Simulation summary

[PBEsol] ordered In₀.₅Ga₀.₅N (Pmc2₁), (010) face, film 17.5 angstroms in thickness: surface energy σ = 1.56 J m⁻²
[PBEsol] ordered Hf₀.₅Ti₀.₅O₂ (C2/m), (110) face, film 7.2 angstroms in thickness: surface energy σ = 0.69 J m⁻²
[PBE] KNa2Au3Sb2 (R3m): enthalpy of formation = -0.38 eV/atom
[PET-OMat-S (machine-learned potential)] ordered HgS₀.₅Se₀.₅ (P3m1): lowest optical-branch frequency at the BZ center (negative for an imaginary mode) = 23.81 cm⁻¹
[WC] InGaAlAs3 (Imm2), (010) surface, 4.1 Å film: ionization potential = 5.21 eV
[PBEsol] TiTaC2 (R-3m), Zr substituting for Ta, 1 in 8: ΔE_sub = -0.37 eV
[PBE0@PBE] SiGeO4 (Cmmm): computed bandgap = 5.28 eV
[PBE] 4H-SiC, bismuth replacing silicon (BiSi) (site 2 of 2), 1/16 substitution: ΔE_sub = 6.49 eV